TaWB₂ (Amm2, no. 38) by DFT (r2SCAN) -> energy of formation -0.64 eV per atom
HgSO4 (Cmcm) by r2SCANh -> energy of formation -1.13 eV per atom [observed: HgSO4 (orthorhombic, Pmn21): formation enthalpy = -704.2 kJ/mol, or -1.216 eV/atom (298 K)]
Sr₅NbN₅ (Pbcm, no. 57) by hybrid DFT (HSE06) -> calculated least direct gap 1.52 eV, density 4.66 g/cm³, energy above competing phases 104 meV/atom
BaInSn (Imm2, no. 44) by DFT (r2SCAN) -> density 5.89 g/cm³, energy above competing phases 31 meV/atom, cohesive energy 3.24 eV/atom, states at Fermi level 0.13 per eV per atom
CsScCl₃ (P6₃/mmc, no. 194) by r2SCAN+rVV10 -> energy of formation -2.35 eV per atom
α-LiAlSi₂O₆, nonmagnetic calculation by DFT (r2SCAN) -> density 3.17 g/cm³, cohesive energy 6.18 eV/atom [observed: LiAlSi2O6 (spodumene, C2/c): density = 3.18 g/cm³ (specific gravity)]
Li₂SrSnTe₄ (I-42m, no. 121) by hybrid DFT (HSE06) -> calculated band gap 1.15 eV
MgMn₂Sb₂ (P-3m1, no. 164) by DFT (r2SCAN) -> volume 24.1 Å³ per atom